DFT results

With vdW-DF2, we obtain for Cd_Cr in CrRb2H5 [P4/mmm, no. 123] (on 1 of 4 sublattice sites) (remark: not the ground state) a total magnetization of the cell of 9.957 Bohr magnetons and a largest local spin magnetic moment μ_spin of 2.887 Bohr magnetons.

Calculations on Pd substituting for Cu in 2H-CuAlO2 [P63/mmc] (1 in 8) with HLE17 yield a total magnetization of the cell of 1.044 Bohr magnetons and a largest local spin magnetic moment μ_spin of 0.502 Bohr magnetons.

Calculations on Al substituting for C in AgBC4N4 [P-43m] (1 in 16) with TASK yield a total magnetization of the cell of 0.996 Bohr magnetons and a largest local spin magnetic moment μ_spin of 0.662 Bohr magnetons.

Calculations on Sc_Ba in BaLiP [P-6m2, no. 187] (on 1 of 8 sublattice sites) with r2SCAN+rVV10 yield a total magnetization of the cell of 1 Bohr magnetons and a largest local spin magnetic moment μ_spin of 0.445 Bohr magnetons.

With LDA, we obtain for Ir_Nb in cubic Laves phase Co2Nb (on 1 of 8 sublattice sites) (remark: doubtful) a total magnetization of the cell of 0.045 Bohr magnetons and a largest local spin magnetic moment μ_spin of 0.003 Bohr magnetons.

Calculations on Bi substituting for Si in Sn6SiO8 [F-43m] (1 in 4) with r2SCAN+rVV10 (remark: doubtful) yield a total magnetization of the cell of 1 Bohr magnetons.

With r²SCAN, we obtain for F_i^{0} in Hg3S2F2 [I2_13, no. 199] (28 atoms/cell) a total magnetization of the cell of 1 Bohr magnetons and a largest local spin magnetic moment μ_spin of 0.362 Bohr magnetons.

Calculations on Zn_Tl (next to 2 At and 4 Br) in Tl4Br3At [Cmmm, no. 65] (on 1 of 16 sublattice sites) with SCAN+rVV10 yield a total magnetization of the cell of 1.001 Bohr magnetons and a largest local spin magnetic moment μ_spin of 0.346 Bohr magnetons.

With PBEsol, we obtain for V_Zr^{0} in PbFCl-type ZrOS (24 atoms/cell) (remark: doubtful: the moment doesn't fit the electron count, so bands are partly filled on this k-mesh) a total magnetization of the cell of 0.591 Bohr magnetons and a largest local spin magnetic moment μ_spin of 0.067 Bohr magnetons.

Calculations on V_Mg^{0} in NbAlMg4O8 [F-43m, no. 216] (56 atoms/cell) with r²SCAN yield a total magnetization of the cell of 2 Bohr magnetons and a largest local spin magnetic moment μ_spin of 0.483 Bohr magnetons.

Calculations on Co_Ni in half-Heusler NiGdSb (on 1 of 8 sublattice sites) with vdW-DF2 (remark: doubtful) yield a total magnetization of the cell of 56.78 Bohr magnetons and a largest local spin magnetic moment μ_spin of 6.782 Bohr magnetons.

With PBEsol, we obtain for Na6Np2O7N [P1] (far pair) a total magnetization of the cell of 6 Bohr magnetons and a largest local spin magnetic moment μ_spin of 1.518 Bohr magnetons.

With HSE06, we obtain for Cl_O (next to 2 Al, 1 Fe and 1 Mg) in AlFeMgO4 [Imma, no. 74] (on 1 of 16 sublattice sites) a total magnetization of the cell of 1 Bohr magnetons and a largest local spin magnetic moment μ_spin of 4.173 Bohr magnetons.

Calculations on Mn_Si in ringwoodite (Mg2SiO4) (on 1 of 8 sublattice sites) with PBEsol+SOC yield a total magnetization of the cell of 2.998 Bohr magnetons, a largest local spin magnetic moment μ_spin of 2.568 Bohr magnetons and a magnitude of the largest atomic orbital magnetic moment of 0.181 Bohr magnetons.

Calculations on V_Hg^{0} (site 1 of 2) in ZrHg3Se2Cl6 [P2_1/c, no. 14] (24 atoms/cell) with rVV10 yield a total magnetization of the cell of 2 Bohr magnetons and a largest local spin magnetic moment μ_spin of 0.544 Bohr magnetons.

With r²SCAN, we obtain for a vanadium dopant on a Ti site in InPt9Ti2 [P4/mmm, no. 123] (on 1 of 4 sublattice sites) (remark: doubtful) a total magnetization of the cell of 1.015 Bohr magnetons.